First-principles data

ScIrPdIn (space group I-4m2, tetragonal)
functional: RPA@r2SCAN
heat of formation: -0.80 eV atom⁻¹

BaLaZn2Sb2 (space group P-3m1, trigonal)
functional: DFT (LDA)
remark: doubtful: it includes the strain energy of another functional's geometry
heat of formation: -0.70 eV atom⁻¹

Mo2PtNi (space group Pmm2, orthorhombic)
functional: DFT (LDA)
remark: doubtful: it includes the strain energy of another functional's geometry
heat of formation: -0.18 eV atom⁻¹

orthorhombic silver aluminum oxide
functional: DFT-HSE06
heat of formation: -1.98 eV atom⁻¹

P2Te2S (space group R-3m)
functional: r2SCAN+D3(BJ)
heat of formation: 0.12 eV atom⁻¹

TeAsBr (space group P3m1, trigonal)
functional: RPA@r2SCAN
heat of formation: -0.28 eV atom⁻¹

TaNb2Hg6In3 (space group Cmmm, orthorhombic)
functional: DFT-r2SCAN
heat of formation: 0.24 eV atom⁻¹

In3GaAlP5 (space group Cm, monoclinic)
functional: r2SCAN+SOC
heat of formation: -0.47 eV atom⁻¹

Pb3Ge2S3Se2 (space group R3m, rhombohedral)
functional: DFT-HSE06
heat of formation: -0.38 eV atom⁻¹

Mn2P (space group I4/mcm)
functional: DFT-r2SCAN
heat of formation: -0.02 eV atom⁻¹

Zr2TiNbN4 (space group I4/mmm)
functional: DFT-PBEsol
heat of formation: -1.70 eV atom⁻¹

InGa3AsSb3 (space group Cm, monoclinic)
functional: vdW-DF-cx
remark: doubtful: it includes the strain energy of another functional's geometry
heat of formation: 0.01 eV atom⁻¹